r²SCAN+rVV10 gives a 3-atom Sb cluster on bare NiAl(110) (lowest form found, unreacted with the surface) (remark: this method missed its lab check) an energy released per atom when isolated adatoms aggregate into the cluster (positive if exothermic) of 0.08 eV, an energy required to detach a single atom from the cluster onto the bare surface as an isolated adatom of 0.15 eV and a per-atom atomisation energy of the adsorbed cluster into gas-phase atoms, leaving the clean slab of 3.79 eV. HSE06 ΔSCF predicts that a Si atom (bonded to 4 Si at 2.36 to 2.37 Å; 2.5 Å from the defect's centre; 0.7 Å into the Si from the interface) at interstitial H (charge -1; 1.9 Å into the Si from the interface) in a stack of pseudomorphic Si on Si0.75Ge0.25(001) (remark: atoms' shifts narrowly missed their lab check; one small model of the interface; the frozen core made Si's shifts 12% too large in test molecules) has a defect-induced shift in the Si 2p binding energy of the same atom of -0.36 eV. LAK on r²SCAN geometries predicts that a Ga atom (bonded to 5 O at 1.84 to 2.20 Å) in a-Ga-Zn-O (cation ratio Ga:Zn = 1:1) (defect-free, quenched sample 6) (remark: such values missed their lab check; a learned potential made the glass) has a nuclear quadrupole coupling constant C_Q of ⁷¹Ga of 22.5 MHz. RPBE on r²SCAN+rVV10 geometries gives a shorted capacitor of wurtzite Al0.67Sc0.33N (0001) between a tungsten (110) bottom electrode and an aluminum (111) top electrode (8 cation planes thick, ordered alloy with zigzag chains of the rarer cation, bcc W and fcc Al strained to fit the film, abrupt single-domain model, polarized toward the top interface) (remark: the same calculation in HSE06 missed its lab check) a conduction-band offset from the electrode Fermi level (P away from the interface) of 0.77 eV, a φBn at the interface where P points from the film into the electrode of 0.98 eV, a p-type Schottky barrier with polarisation pointing away from the interface of 2.18 eV and a hole SBH at the interface on the head side of the polarization vector of 1.98 eV. PBEsol on rescaled r²SCAN geometries predicts that a free-standing 4.06 nm thick (110) film of ScAl (Pm-3m) (17 atomic layers) (remark: not checked against measurements) has an excess energy with respect to bulk at 0 K of 0.084 eV/atom and an excess energy normalized by the nominal surface area at 0 K of 1.44 J/m^2. rev-vdW-DF2 gives the band of the wag of NH2 bonded to two Si (mixed with the twist of NH2 bonded to two Si; one mode per cell) at the reacting site after the step N-H* + MoCl5 → N-MoCl4* + HCl on (0001)-oriented β-Si3N4 with 6.0 NH2 and 6.0 NH surface species per nm² (1.5 nm² cell) (remark: not checked against measurements; other bonds also changed, which the equation doesn't show; the product may have lower forms) an IR band intensity per simulation cell (electric field along the surface normal) of 16 km/mol. HSE06 gives an O-vacancy defect near the SiO2–4H-SiC(1-100) interface (2.0 Å into the amorphous SiO2 from interface 1, at a site bonded to 2 Si) (remark: one site in one model; one charge is only metastable; this method missed its lab check) an E_opt(+2 → +1) above EV of 4H-SiC of 2.12 eV, a relaxation energy after the vertical transition from charge +2 to +1 of 2.20 eV and a configuration-coordinate difference ΔQ between the +2 and +1 charge states of 6.6 amu^½ Å. r²SCAN+rVV10 predicts that the reaction O-H* + Co(EtCp)2 → O-Co(EtCp)* + EtCpH (first ligand exchange) on SiO2(101) surface (α-cristobalite) bearing 4.9 OH/nm² as single silanols (1.63 nm² cell) (remark: not checked against measurements; its electronic state is in doubt) has a reaction energy from separated reactants to separated products of 0.71 eV, an energy of reaction from isolated reactants to isolated products, at the best site identified of 0.38 eV and a ΔE_des of the gaseous product of 0.94 eV.